When a shorted capacitor of polar (Pca21) ZrO2 (111) between Ru(0001) electrodes (6 cation planes thick, hcp Ru strained to fit the film, abrupt single-domain model, polarization counted from cubic fluorite, polarized from bottom to top, with one O vacancy just under cation plane 3 from the bottom (by its place in the cubic fluorite), on a site that is fourfold in the bulk, one per 46 Å², neutral cell) is calculated with LDA on r2SCAN+rVV10 geometries (remark: not checked against measurements), the vacancy formation energy (relative to O2 at 0 K, uncorrected) is 6.39 eV.